Calculated properties

bare (100) face of TiN, surface N atom (bonded to 5 Ti, and to C of the adsorbate; 0.3 Å above the adsorbate-free surface's top heavy atom) beside intact adsorbed CF3COOH, surface coverage 0.86 nm⁻² | r2SCAN+rVV10 (remark: at best metastable, as a reacted form is lower) | minimum N–Ti bond length 2.21 Å | d_max(N–Ti) 2.49 Å | nitrogen–carbon bond distance to the adsorbate 1.46 Å